DFT results

According to r2SCAN, the point defect Hᵢ in monoclinic hafnium(IV) oxide (μ_tot(q = 0) = 1 μB, μ_tot(q = -1) = 0 μB) (remark: one charge is never the lowest (negative U); the host also self-traps holes; such barriers missed their lab check, and real ones can be far lower) has an activation barrier for capture of a hole at charge -1, Marcus model of 0.01 eV.

At the LDA level, polar orthorhombic HfO₂ (Pca2₁) with N on 3.12% of anion sites, charge-compensated by vacancies on 1.56% of O sites (σ = 0, Hf₃₂O₆₁N₂ supercell) (remark: not checked against measurements) shows a calculated electronic band gap (counting any defect levels) of 3.39 eV.

At the transition-state theory on r2SCAN+rVV10 level, the reaction [C6H6N]* + Ru(EtCp)2 → EtCp* + [C6H6N]Ru(EtCp) (Ru(EtCp)2 = bis(ethylcyclopentadienyl)ruthenium) at a full inhibitor layer of aniline (bound by aniline → C6H6N* + ½ H2; 5.4 per nm²) on clean (111) facet of Cu (in-plane cell area 1.48 nm², pressure of the gas 10 Pa) (remark: not checked against measurements; a surface atom is drawn up, over an unknown barrier; from a constrained structure, not a true saddle; the final products' energy is unknown; with estimated vibrations) shows a log10(r_net / s⁻¹) per site at 150 °C, competing reactions neglected of -34.0, a log10(r_net / s⁻¹) per site at 250 °C, competing reactions neglected of -27.6 and a log10(r_net / s⁻¹) per site at 350 °C, competing reactions neglected of -23.2.

According to r2SCAN, an O atom (bonded to 2 In and 1 Ga; 3.60 Å from the defect) at an O vacancy holding one H (charge -1; as H on metal; the missing O was bonded to 2 In and 1 Ga; nearest metals Ga at 1.5 Å, In at 1.7 Å, In at 2.3 Å, Ga at 3.8 Å and In at 3.9 Å) in amorphous 2:1:1 indium-gallium-zinc oxide (remark: such values missed their lab check; a learned potential made the glass; metals trap two of the electrons, and in HSE06 such forms are almost never as stable as charge +1) has a ¹⁷O quadrupole coupling C_Q (eQV_zz/h) of 3.74 MHz and an EFG asymmetry parameter η of 0.18.

According to HSE06, O-site H (H_O) in an amorphous InGaZnO₄ model cooled at 3 K/ps (remark: a learned potential made the glass; not checked against measurements; in r2SCAN it would probably ionise first at some sites) has a std. dev. of the lowest single-hop energy barrier over sites, H migration among metal sites, charge state +1 of 0.71 eV and a σ_sites of the minimum single-hop barrier for H moving from a metal to a hydroxyl, q = +1 of 0.28 eV.

At the r2SCAN+rVV10 level, an unsupported 6-cation-layer ZrO₂ (100) slab cleaved from the monoclinic P21/c phase (surface oxygen replaced by chlorine (2 Cl per O), 1 O exchanged per side per 28 Å²) (remark: not checked against measurements) shows a surface energy γ (mean of both faces, relative to the crystal and free HCl and H2O at 0 K) of 1.01 J/m², a ΔE vs. bulk m-phase (P21/c) and free HCl and H₂O at 0 K of 290.2 meV per cation, a substitution energy per O replaced with 2 Cl, relative to the clean slab, with HCl as reactant and H₂O as by-product (negative if exothermic) of -1.631 eV, an absolute vacuum-level difference between the two surfaces of 0.00 eV and an IE shift vs. bare film (from bulk Ev, avg. of both faces) of 1.13 eV.

At the r2SCAN level, a suspended (110)-oriented film, 1.84 nm in thickness, of copper dialuminide (I4/mcm, no. 140) (atomic layers: 17, termination: Al on both faces, as-cut spacing to next Al layer: 1.35 Å, adsorbate: ordered N on top face, coverage: 4.9 atoms/nm², temperature: 300 K, transport direction: [001], projection: atomic spheres) shows a fraction of the ballistic conductance carried by layer 6 from the top (Al) of 2.7 %, a fraction of the ballistic conductance carried by layer 7 from the top (Cu) of 13.0 %, a fraction of the ballistic conductance carried by layer 8 from the top (Al) of 2.5 %, a fraction of the ballistic conductance carried by layer 9 from the top (Al) of 5.0 %, a fraction of the ballistic conductance carried by layer 10 from the top (Al) of 2.6 % and a fraction of the ballistic conductance carried by layer 11 from the top (Cu) of 13.7 %.

According to r2SCAN+rVV10, the reaction Ta(NtBu)(NMe2)3 → C10H26N4Ta* + H* (by C-H scission; Ta(NtBu)(NMe2)3 = (tert-butylimido)tris(dimethylamido)tantalum) on clean (110) facet of W (lateral cell area: 1.13 nm²) (remark: not checked against measurements) has a ΔE, separated reactants → adsorbed products, annealed surface of -5.89 eV.

According to r2SCAN, the L12 Al3Sc(111) / 4 atomic planes of W2N (fcc metal with ordered N in half of its octahedral holes)(001) / L12 Al3Sc(111) junction (listed from the bottom up, matched at 3:5:3 surface cells, strained by up to 3.1%, close-packed rows parallel, the two leads twinned) (remark: an idealized interface) has an interlayer distance between W₂N and the upper Al₃Sc of 2.41 Å, a shortest interfacial N-Al distance, W₂N to top Al₃Sc of 2.14 Å, a shortest interfacial N-Sc distance, W₂N to top Al₃Sc of 2.32 Å, a shortest interfacial W-Al distance, W₂N to top Al₃Sc of 2.66 Å and a shortest interfacial W-Sc distance, W₂N to top Al₃Sc of 2.90 Å.

At the r2SCAN+rVV10//rev-vdW-DF2 level, the reaction Rh(acac)3* → Rh(CH3C(O)CHC(CH2)O)(acac)2* + H* on Rh(111) precovered with 23.5 B per nm² (1.57 nm² cell, acac: acetylacetonate) (remark: the same calculation in rev-vdW-DF2 missed its lab check on clean surfaces' barriers; the surface itself rearranges; the layer has a lower arrangement that the search missed; the search may have missed a lower arrangement of the layer; the slab's lower magnetic state isn't used) shows a transition-state energy relative to the adsorbed reactant of 0.99 eV.

At the r2SCAN+rVV10 level, H adatom on clean GaN(101̄0) (1.01/nm² coverage) (remark: not checked against measurements) shows an E_ads (negative for stable adsorption) of -3.08 eV and an adsorption energy relative to ½ H₂ of -0.75 eV.

At the r2SCAN+rVV10 level, the reaction Al(C2H5)* + F* + C2H6(g) → Al(C2H5)2* + HF(g) at a top Al atom (originally bonded to 5 F) on five-coordinate site of α-AlF₃(011̄2) (lateral cell area of 1.92 nm²) (remark: not checked against measurements; a state may be metastable) shows a ligand-uptake reaction energy of 4.11 eV.